First-principles data

[rev-vdW-DF2] N penetration into Mo(111), θ_N = 9.7 nm⁻² (5 atoms/cell), least-bound adatom, IS: lowest on-surface minimum, FS: lowest subsurface minimum at depth ≤ 2.15 Å, rest of the adlayer still adsorbed (remark: not checked against measurements; the layer reconstructs the surface, and other reconstructions may be lower; a whole plane shifted sideways, so it may depend on the slab's size; rough, as the saddle is mainly a motion of other atoms; the saddle leads to a state with another adatom moved): zero-point correction to the barrier = -0.02 eV, rate prefactor (300 °C) = 5.9e+12 s⁻¹
[rev-vdW-DF2] F diffusion in tetragonal MoSi2 from the subsurface toward the Si-terminated (112) facet, 8 F* per cell, areal density 9.7 nm⁻², weakest-binding F emerging from its minimum-energy site ≤ 2.15 Å deep to its minimum-energy surface site, other F* staying adsorbed (remark: not checked against measurements; a whole plane shifted sideways, so it may depend on the slab's size; a lower route may have been missed; rough, as the saddle is mainly a motion of other atoms): zero-point correction to the barrier = -0.02 eV, rate prefactor (300 °C) = 7e+12 s⁻¹